Computed values

| compound | symmetry | theory | remark | result |
|---|---|---|---|---|
| BeZnI4 | I222 | HSE06+D3 | - | calculated E$_{gap}$ 4.32 eV |
| Zr3SiSe | Cmcm | DFT (r2SCAN) | - | D(E) averaged from about 0.2 eV below to about 0.2 eV above E$_{F}$ 0.454 states/eV per atom |
| B4N2PAs | Pmm2 | r2SCAN+rVV10 | - | calculated E$_{gap}$ 0.21 eV |
| W2TiSi2C5 | R3m | MS1 | doubtful: it includes the strain energy of another functional's geometry | enthalpy of formation 0.30 eV atom⁻¹ |